First-principles data

transfer of CH3CH from adsorbed Ru(CH3CH) to the Ru(10-15) surface, leaving a Ru adatom / rev-vdW-DF2 / Ru-C distance in the transition state (breaking bond): 3.08 Å / magnitude of the transition state's imaginary frequency (rigid slab): 93 cm-1 / net Bader charge on the adsorbate in the transition state: -0.39 e / zero-point correction to the forward barrier: -0.02 eV